| compound | space group | case | method | calculated band gap [eV] | expt. |
|---|---|---|---|---|---|
| vanadium(IV) sulfide | P4₂/mnm | sheared by +3.38% between the [001] and [110] axes | DFT (LDA) | 0.00 | - |
| C₁₄H₂₂CuN₄ | P1̄ | - | DFT (LDA) | 1.10 | - |
| SnGaO₃ | P3̄1m | - | DFT-HSE06 | 2.85 | - |
| B2 rhodium aluminide | Pm3̄m | biaxially strained by -1% in the (110) plane | DFT-HSE06 | 0.00 | - |
| Na₃Cl₂Br | P3̄m1 | - | HSE06@PBE | 5.45 | - |
| TiSiO4 | I41/a | +4.5% uniaxial strain along [110] | TASK | 2.99 | - |
| ordered Pb₂CdTe₀.₅S₀.₅Se₂ | C2 | - | M06-SX | 0.92 | - |
| Mo₃S₄Se₂ | Cm | under 6 GPa | HSE06+D3 | 1.01 | - |
| dialuminum triselenide | Pna2₁ | under 6 GPa | evGW0@PBEsol | 1.60 | Al2Se3 (wurtzite, P63mc) at ambient pressure: band gap = 3.1 eV (298 K) |
| Ge2H7NS | Cc | - | DFT-HSE06 | 3.90 | - |
| ordered Ga₀.₂Al₀.₈Sb | I4̄m2 | - | DFT-r2SCAN | 1.20 | Ga0.2Al0.8Sb (alloy, F-43m): band gap = 1.49 eV (300 K, cast ingot, p-type 8.6e17 to 2.8e18 cm-3, optical) |
| C14H12N2S4 | P-1 | at 2 GPa | rev-vdW-DF2 | 0.71 | - |
| TiWTa₂Se₈ | P6̄m2 | - | DFT (LDA) | 0.00 | - |
| Ga₄BaO₇ | Pmn2₁ | biaxially strained by -0.5% in the (001) plane | DFT-HSE06 | 4.65 | - |
| InTi₃N | Pm3̄m | -2.4% strain applied along the [001] axis | WC | 0.00 | - |
| AlSc₂N₃ | Cmc2₁ | - | HSEsol | 1.82 | - |